Computed values

With r2SCAN+D3(BJ)-ATM, we obtain for a neutral Rb self-interstitial in elpasolite Rb₂NaInF₆ (30-atom cell, from the pure elements) (remark: doubtful: it includes the strain energy of another functional's geometry) a defect formation energy of 3.66 eV.
Calculations on a neutral As-on-In antisite defect (site 3 of 3) in In₆N₅As in P31m (36-atom cell, from the pure elements) with PET-OMAD-S (machine-learned potential) yield a defect formation energy of 1.63 eV.
Calculations on a neutral vacant N site in LaNi₂GeN in C2/c (30-atom cell, from the pure elements) with PET-OMat-S (machine-learned potential) yield a defect formation energy of 1.33 eV.
With PBEsol, we obtain for a neutral O vacancy (6-fold site) in LiBa4Ta3O12 in Im-3m (40-atom cell, from the pure elements) a defect formation energy of 6.48 eV.
Calculations on a neutral H interstitial in SnSTe in C2 (24-atom cell, from the pure elements) with HSE06 (remark: doubtful: it includes the strain energy of another functional's geometry) yield a defect formation energy of 0.02 eV.
With PBEsol, we obtain for a neutral Fe-on-Mn antisite defect in MnFe₃N₄ in I4̄2m (32-atom cell, from the pure elements) a defect formation energy of 0.31 eV.
Calculations on a neutral Nb-on-Hg antisite in Hg2NbF6 in P-31m (27-atom cell, from the pure elements) with OFR2 (remark: doubtful: it includes the strain energy of another functional's geometry) yield a defect formation energy of 2.56 eV.
With PBEsol, we obtain for a neutral vacant Mg site (site 3 of 3) in Mg₆LaCu₂ in P4/mmm (72-atom cell, from the pure elements) (remark: doubtful) a defect formation energy of 1.14 eV.